According to DFT (PBE), Al1 Ba1 Si1 in P4/nmm has a magnetic moment of 0.0 μB per atom.